Calculated properties

With r2SCAN, we obtain for a defect pair of Cu at an interstitial site and Ca incorporated on the Hf sublattice in baddeleyite-type hafnium(IV) oxide (in the q = -1 charge state) (remark: such values missed their lab check) an initial-state O 1s binding-energy shift from the perfect crystal (one atom 3.1 Å from the defect's centre) of -0.09 eV, an initial-state O 1s binding-energy shift from the perfect crystal (one atom 3.3 Å from the defect's centre, the lower in value of 2 sorts there) of -0.50 eV, an initial-state O 1s binding-energy shift from the perfect crystal (one atom 3.3 Å from the defect's centre, the higher in value of 2 sorts there) of 0.44 eV, an initial-state O 1s binding-energy shift from the perfect crystal (one atom 3.4 Å from the defect's centre) of -0.68 eV, an initial-state O 1s binding-energy shift from the perfect crystal (one atom 3.9 Å from the defect's centre) of -0.14 eV and an initial-state O 1s binding-energy shift from the perfect crystal (one atom 5.0 Å from the defect's centre) of -0.34 eV. Calculations on a defect pair of Hf incorporated on the Al sublattice and C incorporated on the O sublattice in α-aluminum(III) oxide (in the q = -1 charge state) with r2SCAN (remark: such values missed their lab check) yield an initial-state O 1s binding-energy shift from the perfect crystal (one atom 3.1 Å from the defect's centre, the higher in value of 2 sorts there) of -0.42 eV, an initial-state O 1s binding-energy shift from the perfect crystal (one atom 3.2 Å from the defect's centre, the lower in value of 2 sorts there) of -0.68 eV, an initial-state O 1s binding-energy shift from the perfect crystal (one atom 3.2 Å from the defect's centre, the higher in value of 2 sorts there) of -0.46 eV, an initial-state O 1s binding-energy shift from the perfect crystal (one atom 3.6 Å from the defect's centre) of -0.40 eV and an initial-state O 1s binding-energy shift from the perfect crystal (one atom 3.7 Å from the defect's centre) of -0.72 eV. Calculations on Ga on Hf's site next to Ta on Hf's site in HfZrO4 (Pc) (polar orthorhombic phase, Hf and Zr in alternate (001) planes, charge -2) with r2SCAN (remark: such values missed their lab check) yield an initial-state O 1s binding-energy shift from the perfect crystal (one atom 5.9 Å from the defect's centre) of -0.45 eV. Calculations on Ge on Zr's site next to Y on Zr's site in monoclinic ZrO2 (P21/c) (charge -1) with r2SCAN (remark: such values missed their lab check) yield an initial-state O 1s binding-energy shift from the perfect crystal (one atom 0.8 Å from the defect's centre) of -0.26 eV, an initial-state O 1s binding-energy shift from the perfect crystal (one atom 2.2 Å from the defect's centre) of 0.06 eV, an initial-state O 1s binding-energy shift from the perfect crystal (one atom 2.4 Å from the defect's centre) of 0.07 eV, an initial-state O 1s binding-energy shift from the perfect crystal (one atom 2.5 Å from the defect's centre) of -0.34 eV, an initial-state O 1s binding-energy shift from the perfect crystal (one atom 3.0 Å from the defect's centre, the lower in value of 2 sorts there) of -0.52 eV and an initial-state O 1s binding-energy shift from the perfect crystal (one atom 3.0 Å from the defect's centre, the higher in value of 2 sorts there) of -0.25 eV. With r2SCAN, we obtain for a defect pair of an O-site vacancy and F incorporated on the O sublattice in wurtzite beryllium monoxide (in the q = -1 charge state) (remark: such values missed their lab check) an initial-state O 1s binding-energy shift from the perfect crystal (mean over 2 atoms 2.3 Å from the defect's centre) of -0.72 eV, an initial-state O 1s binding-energy shift from the perfect crystal (mean over 2 atoms 2.4 Å from the defect's centre) of -0.86 eV, an initial-state O 1s binding-energy shift from the perfect crystal (one atom 3.3 Å from the defect's centre) of -1.68 eV, an initial-state O 1s binding-energy shift from the perfect crystal (mean over 2 atoms 3.4 Å from the defect's centre) of -0.25 eV, an initial-state O 1s binding-energy shift from the perfect crystal (one atom 3.7 Å from the defect's centre) of -0.91 eV and an initial-state O 1s binding-energy shift from the perfect crystal (mean over 2 atoms 3.8 Å from the defect's centre) of -0.43 eV. With r2SCAN, we obtain for F on O's site next to N on O's site in cubic Y2O3 (Ia-3) (charge 0) (remark: such values missed their lab check) an initial-state O 1s binding-energy shift from the perfect crystal (one atom 2.8 Å from the defect's centre) of 0.05 eV, an initial-state O 1s binding-energy shift from the perfect crystal (one atom 2.9 Å from the defect's centre) of 0.07 eV, an initial-state O 1s binding-energy shift from the perfect crystal (one atom 3.0 Å from the defect's centre) of 0.06 eV, an initial-state O 1s binding-energy shift from the perfect crystal (one atom 3.1 Å from the defect's centre) of -0.09 eV, an initial-state O 1s binding-energy shift from the perfect crystal (one atom 3.4 Å from the defect's centre) of 0.02 eV and an initial-state O 1s binding-energy shift from the perfect crystal (one atom 3.7 Å from the defect's centre) of 0.02 eV. With r2SCAN, we obtain for a defect pair of Zn incorporated on the Cu sublattice and N incorporated on the O sublattice in Cu2O (red copper oxide) (#224) (in the q = 0 charge state) (remark: such values missed their lab check) an initial-state O 1s binding-energy shift from the perfect crystal (one atom 2.8 Å from the defect's centre) of 0.30 eV and an initial-state O 1s binding-energy shift from the perfect crystal (mean over 2 atoms 4.1 Å from the defect's centre) of -0.13 eV. Calculations on a defect pair of H at an interstitial site and a Si-site vacancy in ZrSiO4 (zirconium(IV) silicate) (#141) (in the q = -3 charge state) with r2SCAN (remark: such values missed their lab check) yield an initial-state O 1s binding-energy shift from the perfect crystal (one atom 3.3 Å from the defect's centre, the higher in value of 2 sorts there) of -0.68 eV, an initial-state Si 2p binding-energy shift from the perfect crystal (one atom 3.4 Å from the defect's centre) of -0.71 eV, an initial-state O 1s binding-energy shift from the perfect crystal (one atom 3.4 Å from the defect's centre) of -0.81 eV and an initial-state O 1s binding-energy shift from the perfect crystal (one atom 3.7 Å from the defect's centre) of -0.85 eV. With r2SCAN, we obtain for a defect pair of the O self-interstitial and Ti incorporated on the In sublattice in cubic diindium trioxide (charge state -1, at the In site coordinated by 6 O at 2.13–2.23 Å) (remark: such values missed their lab check) an initial-state O 1s binding-energy shift from the perfect crystal (one atom 3.2 Å from the defect's centre) of -0.38 eV, an initial-state O 1s binding-energy shift from the perfect crystal (one atom 3.4 Å from the defect's centre, the lower in value of 2 sorts there) of -0.80 eV, an initial-state O 1s binding-energy shift from the perfect crystal (one atom 3.4 Å from the defect's centre, the higher in value of 2 sorts there) of -0.37 eV, an initial-state O 1s binding-energy shift from the perfect crystal (one atom 3.5 Å from the defect's centre, the lower in value of 2 sorts there) of -0.84 eV and an initial-state O 1s binding-energy shift from the perfect crystal (one atom 3.5 Å from the defect's centre, the higher in value of 2 sorts there) of -0.19 eV. Calculations on a defect pair of an O-site vacancy and B incorporated on the Si sublattice in HfSiO4 (hafnium(IV) silicate) (#141) (in the q = +1 charge state) with r2SCAN (remark: such values missed their lab check) yield an initial-state O 1s binding-energy shift from the perfect crystal (one atom 1.5 Å from the defect's centre) of 0.42 eV, an initial-state O 1s binding-energy shift from the perfect crystal (mean over 2 atoms 1.9 Å from the defect's centre) of 0.23 eV, an initial-state O 1s binding-energy shift from the perfect crystal (mean over 2 atoms 3.0 Å from the defect's centre) of 0.34 eV, an initial-state O 1s binding-energy shift from the perfect crystal (mean over 2 atoms 3.2 Å from the defect's centre) of 0.54 eV, an initial-state O 1s binding-energy shift from the perfect crystal (one atom 3.3 Å from the defect's centre) of 0.71 eV and an initial-state O 1s binding-energy shift from the perfect crystal (one atom 3.9 Å from the defect's centre, the 3rd highest in value of 3 sorts there) of 0.19 eV. With r2SCAN, we obtain for Zr on La's site next to interstitial O in hexagonal La2O3 (P-3m1) (charge +1, on the O site with 6 La at 2.73 Å) (remark: such values missed their lab check) an initial-state O 1s binding-energy shift from the perfect crystal (one atom 1.1 Å from the defect's centre) of 2.58 eV, an initial-state O 1s binding-energy shift from the perfect crystal (one atom 2.0 Å from the defect's centre) of 0.37 eV, an initial-state O 1s binding-energy shift from the perfect crystal (one atom 2.2 Å from the defect's centre) of 0.36 eV, an initial-state O 1s binding-energy shift from the perfect crystal (one atom 2.3 Å from the defect's centre) of 0.24 eV, an initial-state O 1s binding-energy shift from the perfect crystal (one atom 2.4 Å from the defect's centre) of 2.57 eV and an initial-state O 1s binding-energy shift from the perfect crystal (one atom 2.9 Å from the defect's centre) of 0.43 eV. With r2SCAN, we obtain for a defect pair of Ga incorporated on the Ge sublattice and F incorporated on the O sublattice in rutile germanium(IV) oxide (#136) (in the q = 0 charge state) (remark: such values missed their lab check) an initial-state O 1s binding-energy shift from the perfect crystal (mean over 2 atoms 2.9 Å from the defect's centre, the 2nd highest in value of 3 sorts there) of 0.09 eV, an initial-state O 1s binding-energy shift from the perfect crystal (mean over 2 atoms 2.9 Å from the defect's centre, the highest in value of 3 sorts there) of 0.16 eV, an initial-state O 1s binding-energy shift from the perfect crystal (mean over 2 atoms 3.5 Å from the defect's centre) of 0.17 eV, an initial-state O 1s binding-energy shift from the perfect crystal (one atom 3.6 Å from the defect's centre) of 0.11 eV, an initial-state Ge 2p binding-energy shift from the perfect crystal (one atom 3.6 Å from the defect's centre) of -0.22 eV and an initial-state O 1s binding-energy shift from the perfect crystal (one atom 4.6 Å from the defect's centre) of 0.33 eV. Calculations on a defect pair of Sc incorporated on the Mg sublattice and B incorporated on the Mg sublattice in MgO (magnesium monoxide) (in the q = +2 charge state) with r2SCAN (remark: such values missed their lab check) yield an initial-state O 1s binding-energy shift from the perfect crystal (mean over 2 atoms 1.7 Å from the defect's centre) of 0.58 eV, an initial-state O 1s binding-energy shift from the perfect crystal (one atom 1.9 Å from the defect's centre) of 2.54 eV, an initial-state O 1s binding-energy shift from the perfect crystal (one atom 2.6 Å from the defect's centre) of 1.16 eV, an initial-state O 1s binding-energy shift from the perfect crystal (one atom 2.7 Å from the defect's centre, the lower in value of 2 sorts there) of -0.08 eV, an initial-state O 1s binding-energy shift from the perfect crystal (mean over 2 atoms 2.7 Å from the defect's centre, the higher in value of 2 sorts there) of 2.49 eV and an initial-state O 1s binding-energy shift from the perfect crystal (one atom 3.0 Å from the defect's centre) of 1.02 eV.